Q: What does DFT-HSE06 give for the InP (110) surface (18.7 Å thick)?
A: The calculated lowest direct band-gap energy E<sub>dir</sub> is 1.663 eV.
In experiments on bulk InP (F-43m), the band gap is 1.35 eV (300 K).

Task: estimate the DFT-r2SCAN result for the (11-20) surface of In3AlAs4 (P3m1) (8.4 Å film).
Answer: calculated lowest direct band-gap energy E<sub>dir</sub> 1.610 eV

Task: estimate the DFT-r2SCAN result for ZnO<sub>2</sub> (Pa-3).
Answer: calculated lowest direct band-gap energy E<sub>dir</sub> 2.933 eV

Q: What does GW (G₀W₀@r2SCAN) give for Tl5Br4I (C2/m)?
A: The calculated lowest direct band-gap energy E<sub>dir</sub> is 3.491 eV.

Q: What does DFT-HSE06 give for a (001)-oriented film of CaMgF<sub>4</sub> (thickness ≈ 8 Å, indices referred to the ordered cell)?
A: The calculated lowest direct band-gap energy E<sub>dir</sub> is 8.010 eV.

Task: estimate the BLYP result for the CsCaBr<sub>3</sub> (100) surface (Cmcm) (8.6 Å thick).
Answer: calculated lowest direct band-gap energy E<sub>dir</sub> 3.566 eV

Q: What does DFT-HSE06 give for the (100) surface of CsLiCu2Br4 (I222) (9.8 Å film)?
A: The calculated lowest direct band-gap energy E<sub>dir</sub> is 4.039 eV.

Q: What does HISS give for the BaCeN<sub>2</sub> (11-20) surface (P6<sub>3</sub>/mmc) (3.6 Å thick)?
A: The calculated lowest direct band-gap energy E<sub>dir</sub> is 1.449 eV.

Task: estimate the DFT-r2SCAN result for the (11-20) surface of CaCuAs (P-6m2) (4.1 Å film).
Answer: calculated lowest direct band-gap energy E<sub>dir</sub> 0.353 eV

Q: What does DFT-HSE06 give for the Ce<sub>2</sub>N<sub>2</sub>Se (10-11) surface (P-3m1) (6.1 Å thick)?
A: The calculated lowest direct band-gap energy E<sub>dir</sub> is 1.517 eV.

Task: estimate the DFT-HSE06 result for the AgIn<sub>2</sub>SbTe<sub>2</sub> (110) surface (Cmc2<sub>1</sub>) (13.7 Å thick).
Answer: calculated lowest direct band-gap energy E<sub>dir</sub> 0.958 eV

Q: What does DFT-HSE06 give for the ordered Sn<sub>0.25</sub>Si<sub>0.25</sub>Ge<sub>0.5</sub> (010) surface (Pmc2<sub>1</sub>) (H-capped slab of thickness 7.1 Å)?
A: The calculated lowest direct band-gap energy E<sub>dir</sub> is 1.226 eV.